Calculated properties

Tl2InAlTe4 in P4/nbm (temperature: 600, bands: hse06, carriers: electrons, doping: 19) was studied in strained cells' stresses (r2SCAN+rVV10), where its longitudinal elastic modulus (AMSET input) equals 49 GPa.
Within r2SCAN+rVV10, Pt2SiS6 in C2/m is found to have a shear elastic modulus of 31 GPa and a tensile modulus of 76 GPa.
CsAlTiO4 in Pna2_1, #33 was studied in r2SCAN+rVV10, where its average volume per atom equals 17.9 A^3/atom.
Within r²SCAN, Ag3Au2In in R32, #155 is found to have a K0 of 112 GPa.
Pb3CdO4 in P-43n, #218 was studied in r²SCAN, where its E_f equals -0.92 eV per atom.
CaPt2Be2 in I4/mmm was studied in LDA, where its E_f equals -0.75 eV per atom.
A (11-21)-oriented surface of NiAs-type iron mononitride was studied in r²SCAN (remark: perhaps lowered by a distortion), where its γ_surf equals 1.63 J/m2.
Within r²SCAN, ordered Hf0.25Ti0.75IrSn in P-43m, #215 is found to have a calculated bandgap energy of 0.00 eV.